Within r2SCAN-D4//PBE0-D3(BJ), the gas-phase reaction Ru3(CO)12 → 3 Ru(CO)4 (remark: not checked against measurements) is found to have an enthalpy of dissociation at 298 K of 378.1 kJ mol⁻¹.
the gas-phase dissociative ionization e⁻ + GaMe3(NCMe) → GaMe2(NCMe) + CH3⁺ + 2 e⁻ (NCMe: acetonitrile) was studied in r2SCAN-D4//ωB97X-D3(BJ) (remark: not checked against measurements), where its thermodynamic energy threshold E_thr at 0 K equals 13.16 eV.
Within ωB97M-V//ωB97X-D3(BJ), the gas-phase dissociation GaMe(NH3) → GaMe + NH3 (remark: not checked against measurements) is found to have a bond dissociation energy (BDE) at 0 K of 0.30 eV.
the Langmuir–Hinshelwood step SiCH3* + H* → CH4* + Si* on Si-terminated tetragonal WSi2(112) was studied in optB88-vdW//rev-vdW-DF2 (remark: the same calculation in rev-vdW-DF2 missed its lab check), where its activation barrier with respect to the separately adsorbed reactants equals 2.40 eV.
the gas-phase dissociative electron attachment e⁻ + OsCp → Os⁻ + Cp was studied in B2GP-PLYP-D3(BJ)//ωB97X-D3(BJ) (remark: not checked against measurements; a structure keeps a stray imaginary mode), where its thermodynamic energy threshold E_thr at 0 K equals 2.73 eV.
Within transition-state theory on r2SCAN+rVV10, MoO2Cl2 adsorbed on a full inhibitor layer of butanoic acid (bound by nPrCOOH + OH* → C4H7O2* + H2O; 3.4 per nm²), less one molecule per cell, on amorphous SiO2 with 4.1×10¹⁴ OH/cm² (cell footprint 1.45 nm²) (remark: not checked against measurements; one patch of a glass that a learned potential made; the slab has a lower form; with estimated vibrations) is found to have a k_B T² d ln k_des/dT for molecular desorption at 400 °C of 0.75 eV, a log10 of the pre-exponential for desorption of the adsorbed molecule without reaction, in s⁻¹, at 400 °C of 18.0, a log10 of the first-order rate constant for molecular desorption in s⁻¹ at 250 °C of 10.7 and a log10 of the first-order rate constant for molecular desorption in s⁻¹ at 400 °C of 12.3.
The reaction Si-CH3 + HCl → Si-Cl + CH4 of one molecule with one Si-CH3 bond in methyl-terminated OSG (SiCOH) with Me/Si ≈ 0.67 (Si27C18O45H54 cell) (single site chosen for a low-energy product: bond length 1.85 Å, Si under attack with 3 O and 1 C neighbors, departing C with 3 H and 1 Si neighbors and angles to the bond of 111°, 111° and 111°) was studied in r2SCAN on r2SCAN+rVV10 geometries (remark: barely checked against measurements; the glass is a bond-switching model; probably about 0.2 eV too low, to judge by coupled cluster on molecules), where its saddle-point energy (isolated molecule + pristine glass taken as zero) equals 1.95 eV and its activation barrier ΔE‡ referenced to the molecule's most stable precursor state at the bond equals 2.01 eV.
Within r2SCAN-D4//PBE0-D3(BJ), the gas-phase reaction Zn(C2H5)Cl → ZnHCl + C2H4 (remark: not checked against measurements) is found to have a ΔH_r(T = 298 K) of 112.8 kJ mol⁻¹.
Within LDA, the AbC/AcB structure of antiparallel (AP) bilayer SnSe2 (under +2% biaxial strain, stacking listed bottom to top, anions in uppercase) (remark: not checked against measurements) is found to have a calculated energy band gap of 0.49 eV.
Si nitride Si-N scission by HCl (SiF3-N(SiH3)2 cluster, aqueous phase) (associative mechanism, 3 additional explicit waters, preformed etchant complex at 1 mol/L) was studied in PBE0-D3(BJ)/SMD//B3LYP-D4 (remark: this method missed its lab check), where its relative free energy ΔG of the adduct INT3 at 25 °C with the separated reactants as reference equals 18.2 kJ mol⁻¹, its Gibbs energy of the fourth transition state relative to the separated reactants (Si-Cl forms and H transfer, 25 °C) equals 57.7 kJ/mol, its Gibbs free energy change from the separated reactants to the fourth intermediate (an adduct) at 25 °C equals 42.2 kJ mol⁻¹, its Gibbs free energy of the fifth transition state (Si–N bond cleavage) relative to the separated reactants at 25 °C equals 52.2 kJ mol⁻¹ and its free energy of the product complex with respect to the isolated reactants at 25 °C equals 11.3 kJ mol⁻¹.
Al on Pd's site in Pd2Al3 (P-3m1) was studied in PBEsol + dilute-defect thermodynamics with r2SCAN vibrations (remark: not checked against measurements), where its log₁₀ of the thermal-equilibrium defect concentration per lattice site at 400 °C at exact stoichiometry equals -4.0, its log10 of the equilibrium defect concentration per lattice site at 400 °C with 0.2 at.% excess Al equals -3.1 and its log10 of the equilibrium defect concentration per lattice site at 400 °C with 0.2 at.% excess Pd equals -5.0.
Within HISS, a Co substitutional on B in cubic boron arsenide (overall spin moment 2 μB when the defect charge is 0, 3 μB when it is -1) (remark: such values missed their lab check) is found to have an E_rel (q = 0, from the q = -1 geometry) of 0.09 eV, a Huang–Rhys factor for lattice relaxation after the charge-state change -1 → 0, evaluated in charge state 0 of 2.9, an energy of the effective phonon mode at charge 0, 1D configuration coordinate for the 0/-1 transition of 29 meV, an E_rel (q = -1, from the q = 0 geometry) of 0.10 eV, a Huang–Rhys factor for lattice relaxation after the charge-state change 0 → -1, evaluated in charge state -1 of 3.3 and an energy of the effective phonon mode at charge -1, 1D configuration coordinate for the 0/-1 transition of 30 meV.